| Crystal | System | Method | Remark | Effective correlation energy U_eff at charge state -1 [eV] |
|---|---|---|---|---|
| interstitial oxygen near the 4H-SiC(1-100)/SiO2 interface | 0.1 Å into the amorphous SiO2 from interface 2, bonded to 3 Si at charge +2, bonded to 2 Si at charge -2 | HISS | one site in one model; its rebonding leaves an atom further out short of a bond; its depth differs with its charge; the same calculation in HSE06 missed its lab check | -0.49 |